First-principles data

At the G0W0@ωB97X-D3(BJ)//ωB97X-D3(BJ) level, gaseous Co(OMe)2 (name: dimethoxocobalt) (remark: not checked against measurements) shows a binding energy of occupied level 1 (counted from the highest, with levels of like energy grouped) of 9.2 eV, a binding energy of occupied level 2 (counted from the highest, with levels of like energy grouped) of 9.6 eV, a binding energy of occupied level 3 (counted from the highest, with levels of like energy grouped) of 9.8 eV, a binding energy of occupied level 4 (counted from the highest, with levels of like energy grouped) of 10.1 eV, a binding energy of occupied level 5 (counted from the highest, with levels of like energy grouped) of 10.7 eV and a binding energy of occupied level 6 (counted from the highest, with levels of like energy grouped) of 10.7 eV.